First-principles data

formula, space group, functional, remark, bulk modulus divided by modulus of rigidity, longitudinal speed of sound [km/s], speed of sound (transverse waves) [km/s], average sound speed v_avg [km/s], Debye temp. [K], minimal lattice thermal conductivity (k_min) [W/(m·K)]
tetragonal Au4 Ti1 Y1, P4/mmm, r2SCAN meta-GGA, "metallic, and in good metals electrons carry most of the heat", 3.27, 3.68, 1.71, 1.93, 216, 0.56
cubic Ba2 Ir1 O6 Sc1, Fm-3m, r2SCAN meta-GGA, -, 1.77, 6.21, 3.53, 3.92, 490, 1.3